compound & symmetry & method & result & lab value \\
\hline
SrZn$_2$N$_2$ & P$\bar{3}$m1 & r2SCAN+rVV10 & calculated density 6.17 g/cc; ΔE vs. competing phases -20 meV atom⁻¹; E$_{coh}$ 3.47 eV per atom & - \\
Ca3Pb4Ge & I4/mcm & r2SCAN & calculated density 7.32 g/cc; ΔE vs. competing phases 118 meV atom⁻¹; E$_{coh}$ 3.11 eV per atom; N(E$_F$) 0.58 per eV per atom & - \\
CsKLiGaF$_6$ & R$\bar{3}$m & r2SCAN & calculated density 4.30 g/cc; E$_{coh}$ 4.18 eV per atom & - \\
Li$_8$Pb$_3$ & R$\bar{3}$m & r2SCAN & calculated density 5.41 g/cc; ΔE vs. competing phases -2 meV atom⁻¹; E$_{coh}$ 2.31 eV per atom; N(E$_F$) 0.19 per eV per atom & - \\
LiBeB$_4$N$_5$ & Cmcm & r2SCAN & calculated density 2.10 g/cc; ΔE vs. competing phases 19 meV atom⁻¹; E$_{coh}$ 6.18 eV per atom & - \\
Y3PtCd5 & P-6 & PBEsol & calculated density 8.37 g/cc; N(E$_F$) 0.72 per eV per atom & - \\
LaRuGe3 & I4mm & PBEsol & calculated density 7.82 g/cc; N(E$_F$) 0.40 per eV per atom & - \\
K$_3$B$_6$O$_{10}$Br & R3m & r2SCAN & calculated density 2.68 g/cc; ΔE vs. competing phases -16 meV atom⁻¹; E$_{coh}$ 6.01 eV per atom & - \\
NH$_4$Cl & P$\bar{4}$3m & r2SCAN & calculated density 1.58 g/cc; ΔE vs. competing phases -77 meV atom⁻¹; E$_{coh}$ 3.24 eV per atom & NH4Cl (sal ammoniac, α): density = 1.53 g/cm³; NH4Cl (solid, Pm-3m): cohesive energy = 1779.4 kJ/mol, or 3.0737 eV per atom (enthalpy of atomisation at 298.15 K) \\
CsBrClF & Cm & r2SCAN+rVV10 & calculated density 3.65 g/cc; E$_{coh}$ 2.72 eV per atom & - \\
SrSn$_2$Se$_4$ & Ama2 & r2SCAN+rVV10 & calculated density 4.99 g/cc; ΔE vs. competing phases 69 meV atom⁻¹; E$_{coh}$ 3.75 eV per atom & SrSn2Se4 (orthorhombic): density = 5.245 g/cm³ (X-ray density) \\
SiICl & P21/m & r2SCAN+rVV10 & calculated density 3.25 g/cc; ΔE vs. competing phases 63 meV atom⁻¹; E$_{coh}$ 3.26 eV per atom & - \\
LaBiSb$_2$O$_8$ & C2 & r2SCAN+rVV10 & calculated density 7.66 g/cc; ΔE vs. competing phases 6 meV atom⁻¹; E$_{coh}$ 5.04 eV per atom & - \\
Fe$_2$Be$_3$Zn & R$\bar{3}$m & PBE & calculated density 5.76 g/cc; ΔE vs. competing phases 130 meV atom⁻¹; E$_{coh}$ 3.77 eV per atom; N(E$_F$) 0.38 per eV per atom & - \\
KSrNbO$_4$ & P4/nmm & r2SCAN & calculated density 4.50 g/cc; E$_{coh}$ 5.82 eV per atom & - \\
fluorite-type TbH$_2$ & - & r2SCAN & calculated density 7.51 g/cc; ΔE vs. competing phases -26 meV atom⁻¹; N(E$_F$) 0.22 per eV per atom & density = 7.4 g/cm³ (fluorite) \\
antiperovskite Sr$_3$BiN & - & r2SCAN+rVV10 & calculated density 5.74 g/cc; ΔE vs. competing phases -173 meV atom⁻¹; E$_{coh}$ 3.75 eV per atom & - \\
LaYAg & Pnma & r2SCAN & calculated density 6.29 g/cc; ΔE vs. competing phases 53 meV atom⁻¹; E$_{coh}$ 3.80 eV per atom; N(E$_F$) 1.00 per eV per atom & - \\
Ni$_4$BeB$_4$ & C2/m & r2SCAN & calculated density 6.75 g/cc; ΔE vs. competing phases 54 meV atom⁻¹; E$_{coh}$ 5.46 eV per atom; N(E$_F$) 0.26 per eV per atom & - \\
CaMg$_2$I$_3$Br$_3$ & P31m & r2SCAN+rVV10 & calculated density 4.06 g/cc; E$_{coh}$ 3.27 eV per atom & - \\
SrY$_2$S$_2$F$_4$ & I4mm & optB86b-vdW & calculated density 4.50 g/cc & - \\
Zn$_2$MoO$_4$Br$_2$ & C2 & r2SCAN+D4 & calculated density 3.68 g/cc; ΔE vs. competing phases 55 meV atom⁻¹ & - \\
Pb$_2$As & P$\bar{3}$m1 & r2SCAN+rVV10 & calculated density 9.37 g/cc; ΔE vs. competing phases 66 meV atom⁻¹; E$_{coh}$ 3.11 eV per atom; N(E$_F$) 0.46 per eV per atom & - \\
MgBe$_2$P$_2$ & P$\bar{3}$m1 & r2SCAN & calculated density 2.42 g/cc; ΔE vs. competing phases -80 meV atom⁻¹; E$_{coh}$ 3.80 eV per atom & - \\